DFT-PBEsol gives LaYSn2Sb2O12 (P31m) a hole mass (harmonic mean over directions) of 2.959 m_e.
DFT-HSE06 gives CoPtNi₆ (P-6m2, #187) (remark: doubtful: the cell isn't fully relaxed) a density of states within about 0.2 eV of the Fermi level of 0.273 states/eV per atom, a spin polarisation near the Fermi level of -25.92 % and a largest spin moment on one atom of 2.366 μB.